DFT results

As3In8N3P2 [No. 6], Se_P center (site 2 of 2), 1 in 4 by r²SCAN => energy of substitution -0.9 eV
chalcopyrite As2SiZn [No. 122], Sb_As center, 1 in 16 by WC (remark: doubtful: it includes the strain energy of another functional's geometry) => energy of substitution 0.7 eV
BiNa2Te4Y [No. 10], Sn_Bi center, 1 in 4 by SevenNet-l3i5 (machine-learned potential) => energy of substitution 0.1 eV
orthorhombic S2Si [No. 72], Ir_Si center, 1 in 16 by PET-OMat-S (machine-learned potential) (remark: doubtful: it includes the strain energy of another functional's geometry) => energy of substitution 3.2 eV
GeS4Sr2 [No. 11], Ca_Sr center (site 2 of 2), 1 in 8 by DFT-LDA (remark: doubtful: it includes the strain energy of another functional's geometry) => energy of substitution 0.4 eV
Al7GaLa2 [No. 99], Y_La center (next to 12 Al and 4 Ga), 1 in 8 by SG4 (remark: doubtful: it includes the strain energy of another functional's geometry) => energy of substitution 0.6 eV
2H delafossite AlCuO2, P_O center, 1 in 16 by r²SCAN (remark: doubtful) => energy of substitution 8.1 eV
ZrTi2Sn2S10 [P3m1], N substituting for S (site 6 of 10), 1 in 30 by MACE-MPA-0+D3(BJ) (machine-learned potential) => energy of substitution 2.3 eV
zircon-type GdO4V, Lu_Gd center, 1 in 6 by GGA-PBEsol => energy of substitution 0.2 eV
AgCs2NbSe4 [No. 70], Sn_Nb center, 1 in 4 by r2SCAN+D3(BJ)-ATM (remark: doubtful: it includes the strain energy of another functional's geometry) => energy of substitution 3.0 eV
Cu3GaGe4Y2 [No. 21], Ag_Cu center (4-fold site), 1 in 9 by PET-OMat-S (machine-learned potential) => energy of substitution 0.3 eV
ZrNi2Si2 [I4/mmm], Zn substituting for Ni, 1 in 10 by r²SCAN => energy of substitution 1.1 eV
C3Hf2V [No. 139], B_C center (next to 2 Hf and 4 V), 1 in 15 by PET-OMat-S (machine-learned potential) => energy of substitution 0.3 eV
In2Se [No. 194], Pb_In center, 1 in 16 by optB88-vdW (remark: doubtful: it includes the strain energy of another functional's geometry) => energy of substitution 1.0 eV
RhPtNiGa [F-43m], Cu substituting for Pt, 1 in 8 by MACE-MPA-0 (machine-learned potential) => energy of substitution 0.5 eV
Hf4SeS [P-6m2], Mo substituting for Hf (3-fold site), 1 in 16 by DFT-LDA (remark: doubtful: it includes the strain energy of another functional's geometry) => energy of substitution 2.0 eV
rock salt PbTe [No. 225], S_Te center, 1 in 16 by r²SCAN => energy of substitution -0.1 eV
Ag2AsBaBi [No. 129], Rb_Ba center, 1 in 8 by rev-vdW-DF2 (remark: doubtful) => energy of substitution 1.6 eV
MnFe2Al [I4/mmm], Sn substituting for Al, 1 in 8 by optPBE-vdW (remark: doubtful: it includes the strain energy of another functional's geometry) => energy of substitution 1.7 eV
CsSrCO3F [Amm2], K substituting for Sr, 1 in 4 by GGA-PBEsol (remark: doubtful: it relaxed to a cell whose proportions differ from the given one's by over 8%) => energy of substitution 4.5 eV
B3Ru2 [No. 194], Pd_Ru center, 1 in 16 by GGA-PBEsol => energy of substitution 1.9 eV
Au4Ba2SbSn3 [No. 21], Li_Au center (site 1 of 3), 1 in 12 by r²SCAN => energy of substitution -0.1 eV
Ge8Ni3PdPt4 [No. 8], Co_Ni center (site 3 of 3), 1 in 6 by r2SCAN+rVV10 (remark: doubtful: it includes the strain energy of another functional's geometry) => energy of substitution 0.2 eV
Mg3Y2Cu [R-3m], Ca substituting for Y, 1 in 8 by SG4 => energy of substitution 0.1 eV